Computed values

Within r²SCAN, NaAu₂As₂ (Cmcm) is found to have a heat of formation of -0.15 eV atom⁻¹.

Within r²SCAN+rVV10, TiBCl (P3̄m1) is found to have a heat of formation of -1.49 eV atom⁻¹.

Within r²SCAN+rVV10, BiBeHBO₄(OH) (P1) is found to have a heat of formation of -1.92 eV atom⁻¹.

Ti₃N₃ICl₂ (Pmmm) was studied in optB86b-vdW, where its heat of formation equals -1.50 eV atom⁻¹.

Experiment gives Pb3O2(CO3) (Pnma) a formation enthalpy of -273 kcal/mol (298 K). Pb₃O₂(CO₃) (Cmc2₁) was studied in r²SCAN+rVV10, where its heat of formation equals -1.41 eV atom⁻¹.

Within r²SCAN+rVV10, La₃SnB (Pm3̄m) is found to have a heat of formation of -0.45 eV atom⁻¹.

Within HSE06, Zn₆SiO₈ (I4̄2m) is found to have a heat of formation of -1.80 eV atom⁻¹.

Within r²SCAN+rVV10, BaAg₂O₂ (P6/mmm) is found to have a heat of formation of -0.98 eV atom⁻¹.

La₂Cu₂I (P6̄m2) was studied in r²SCAN, where its heat of formation equals -0.69 eV atom⁻¹.

Within r²SCAN, Sc₂Hf₂N₂S₃ (R3̄m) is found to have a heat of formation of -2.03 eV atom⁻¹.

K₅SbS₄Cl₂ (Amm2) was studied in r²SCAN+rVV10, where its heat of formation equals -1.43 eV atom⁻¹.

Within r²SCAN, ullmannite-type PdSbSe is found to have a heat of formation of -0.44 eV atom⁻¹.

Within r²SCAN+rVV10, Hg₃TaOF₅ (P1) is found to have a heat of formation of -2.27 eV atom⁻¹.

Within r²SCAN+rVV10, Mg₂CdAs₂ (P3̄m1) is found to have a heat of formation of -0.51 eV atom⁻¹.

TaPt₂Zn (I4/mmm) was studied in r²SCAN, where its heat of formation equals -0.58 eV atom⁻¹.

In experiments on HfN (cubic, Fm-3m), the formation enthalpy is -88.24 kcal/mol. Within r²SCAN, HfN (P6₃/mmc) is found to have a heat of formation of -1.53 eV atom⁻¹.